Computed values

neutral loss of O2CH on electron ionization of gaseous BCl2(O2CH) (products: BCl2⁺ + O2CH + 2 e⁻) | CCSD(T)//ωB97X-D3(BJ) (remark: not checked against measurements) | thermodynamic threshold (T = 0 K) 13.05 eV
β-Ga2O3 [C2/m], Te on O's site, on the O site with 3 Ga neighbours at a mean 1.91 Å, net spin 0 μB at charge +4 and 1 μB at charge +3 | r²SCAN (remark: the same atoms are lower as another defect; a lower electronic state was found; one charge is never the lowest (negative U); one vibration describes it poorly; from an extrapolated curve; such values missed their lab check) | Huang–Rhys factor in charge state +3, starting from the geometry of charge state +4 48
initially bare Pt(111), after adsorbing 7.5 O per nm², reaction 1/2 O2(g) → O(surface), 0.80 nm² cell | rev-vdW-DF2//r²SCAN+rVV10 (remark: r2SCAN+rVV10 missed its lab check; a rebuilt layer, which a real surface needn't reach; r2SCAN+rVV10's magnetism here may be an artefact) | average reaction energy from zero to this coverage -1.04 eV | average ΔE of reaction over the coverage range from 5.0 per nm² to the present coverage -0.85 eV
amorphous In-Ga-Zn oxide (In:Ga:Zn = 5:1:6), O atom (bonded to 2 In and 2 Zn; 3.23 Å from the defect) at an O vacancy (charge +2; the missing O was bonded to 2 In and 2 Zn; nearest metals In at 2.5 Å, Zn at 2.6 Å, Zn at 2.6 Å, Zn at 2.6 Å and In at 2.7 Å) | r²SCAN (remark: such values missed their lab check; a learned potential made the glass) | oxygen-17 quadrupolar coupling C_Q 3.46 MHz | asymmetry parameter of the nuclear quadrupole interaction 0.64
AlN, N-site vacancy, ground-state structure at each charge state q | HSE (remark: the spin is unsure; not checked against measurements) | lowest eigenvalue of the elastic dipole tensor in charge state -1, with the Fermi level at the VBM (positive for lattice expansion) -4.8 eV | middle of the three eigenvalues of the elastic dipole P, charge state q = -1, Fermi level pinned at the VBM, P > 0 for expansion -0.6 eV | elastic dipole tensor, max. principal value (q = -1, E_F at VBM, > 0 for expansion) 11.6 eV
reaction MoOCl4* + H* → MoOCl3* + HCl* on Si-terminated Mo5Si3(110) | harmonic transition-state theory on RPBE//rev-vdW-DF2 | log10 k_fwd (s⁻¹ per site, unit coverages) at 200 °C -6.5 | log10 k_fwd (s⁻¹ per site, unit coverages) at 300 °C -2.9 | log10 k_fwd (s⁻¹ per site, unit coverages) at 400 °C -0.3
a-InGaZnO4 at a low density of 5.24 g/cm³, O atom (bonded to 3 In and 1 Zn; 3.81 Å from the defect) at an O vacancy (charge +2; the missing O was bonded to 1 In, 1 Ga and 1 Zn; nearest metals In at 2.3 Å, Zn at 2.4 Å, Ga at 2.8 Å, In at 3.1 Å and Ga at 3.4 Å) | HSE06 on r²SCAN geometries (remark: such values missed their lab check; a learned potential made the glass) | oxygen-17 quadrupolar coupling C_Q 3.72 MHz
ScAl7N8 [Cm], B on N's site, an ordered alloy, on the 2a site with 4 Al neighbours at a mean 1.94 Å | r²SCAN with HSE06 band edges (remark: the host's gap may be too narrow) | (+/0) defect level above the top of the valence band 2.08 eV | (+/0) defect level below the bottom of the conduction band 3.27 eV | (0/-) defect level above the top of the valence band 2.78 eV | (0/-) defect level below the bottom of the conduction band 2.57 eV | (-/2-) defect level above the top of the valence band 3.51 eV | (-/2-) defect level below the bottom of the conduction band 1.84 eV
O impurity at the fcc-Cu Σ13(510)[001] STGB, 0.98 nm² per solute atom | r²SCAN (remark: not checked against measurements) | interstitial free-surface segregation energy relative to bulk Cu, solute left where the cleavage places it (negative when bound) -2.23 eV
Cr-doped antipolar orthorhombic Pbca Hf0.5Zr0.5O2 with 6.25% Cr on the cation sites and 1.56% charge-compensating O vacancies on the O sites, fully relaxed Hf15Zr15Cr2O63 supercell, one special quasi-random structure | r²SCAN+rVV10 (remark: not checked against measurements) | ΔE vs. Pca2_1 -10.1 meV per formula unit
2×1-reconstructed Si(100) slab with both atoms of every dimer singly Cl-terminated, Xe atom (no bond to the surface) of reacted XeF2 (split into Xe (with no bond to the surface) and 2 × F (on Si)), areal coverage of 0.85 per square nanometer | r²SCAN+rVV10 (remark: other products may be lower) | perpendicular height above the outermost heavy atom of the adsorbate-free substrate 3.0 angstrom
reaction Ni(iPr-dad)* → Ni* + iPr-dad* on Ni(111), iPr-dad: 1,4-diisopropyl-1,4-diazabutadiene | rev-vdW-DF2 (remark: this method missed its lab check) | activation energy from the adsorbed reactant 0.74 eV
the reaction 12 Al(CH3)2Cl(g) + ScI3(g) → Al3Sc(s) + 6 Al(CH3)Cl2(g) + 3 AlI(g) + 18 CH3(g) | r²SCAN+rVV10//rev-vdW-DF2 (remark: this method missed its lab check, putting depositions too far uphill) | reaction energy (electronic) 35.14 eV | Δ_rG at 200 °C, p_i = 1 bar for every gas 24.95 eV | Δ_rG at 300 °C, p_i = 1 bar for every gas 23.17 eV | Δ_rG at 400 °C, p_i = 1 bar for every gas 21.40 eV
CdTe [F-43m], under uniaxial tension along [111], all other stress components relaxed | r²SCAN | true tensile stress σ at ε = 1% 0.52 GPa | true tensile stress σ at ε = 2.5% 1.31 GPa | true tensile stress σ at ε = 5% 2.62 GPa | true tensile stress σ at ε = 7.5% 3.89 GPa | true tensile stress σ at ε = 10% 5.07 GPa | true tensile stress σ at ε = 12.5% 6.03 GPa
RhSe2 [Pnma], axes b < c < a | r²SCAN | lattice parameter a 21.104 angstrom | lattice constant b 3.730 angstrom | cell length c 5.995 angstrom
*SiCl2F → *SiCl2 + *F on CoSi2(111) (Si-terminated) | r²SCAN+rVV10//rev-vdW-DF2 (remark: not checked against measurements) | ΔE of reaction with adsorbates at infinite separation 0.28 eV
conversion of adsorbed Hf(NH2)I to adsorbed Hf(HI)(NH) on the Hf/N-terminated HfN(100) surface | rev-vdW-DF2 (remark: this method puts whole depositions too far uphill; the program warned about an electronic state) | ΔE of reaction with adsorbates at infinite separation 2.40 eV
Al atom inserted into amorphous Ti42C17N41, relaxation started from the biggest holes in the network, averaged over sites | r²SCAN (remark: a learned potential made the glass) | Bader charge of Al at rest 2.48 e | Bader volume of Al at its equilibrium site 4.0 Å^3 | on-site magnetic moment of aluminum in its relaxed configuration 0.0 μB | minimum interatomic distance to Al at its resting site 1.88 angstrom
reactant complex of the gas-phase oxidative addition Rh(C2H4)Cp + CH3CH2I → Rh(C2H4)(C2H5)CpI, singlet state | ωB97M-V//ωB97X-D3(BJ) (remark: not checked against measurements) | relative enthalpy ΔH at 298 K (isolated reactants taken as zero) -92.3 kJ mol⁻¹
Cl_O in a-In2O3, site: O, original coordination: 4 In (2.10, 2.18, 2.21, 2.22 Å) | r²SCAN (remark: a learned potential made the glass; not checked against measurements; one site in one model) | energy of the oxygen vacancy filling reaction with half a molecule of Cl2 (defect charge +2 unfilled and +1 filled, Fermi level at the conduction band minimum, negative if favoured) -0.77 eV
0°-aligned WSe2/WSe2 bilayer (bottom layer AbA, top layer BcB), at 4 GPa vertical pressure, sites listed from the bottom up, capitals for anions | r²SCAN+rVV10 (remark: not checked against measurements) | bottom-to-top interlayer electron transfer Δn 3.25 ×10¹² cm⁻²
the gas-phase ion-pair formation e⁻ + InF(NH2) → In(NH2)⁺ + F⁻ + e⁻ | ωB97M-V//ωB97X-D3(BJ) (remark: not checked against measurements) | thermodynamic threshold (T = 0 K) 7.69 eV
an extra Mg atom in hydrogenated amorphous silicon nitride (SiN:H) with 20% H, Fermi level at mid-gap | HSE06 on r²SCAN geometries (remark: not checked against measurements; the glass is a bond-switching model; no lower charge was tried; the guest binds to a flaw of the glass in some cells) | most stable charge state 0.00 e
clean TiN (100) facet, reaction MoF6 → MoF5* + F* at a full inhibitor layer of aniline (bound by aniline → C6H6N* + ½ H2; 4.5 per nm²), 1.78 nm² periodic slab model | r²SCAN+rVV10 | transition-state Bader charge of the reacting Ti atom 2.05 e | transition-state Bader charge of the reacting Mo atom 2.46 e | transition-state Bader charge of the reacting F atom -0.71 e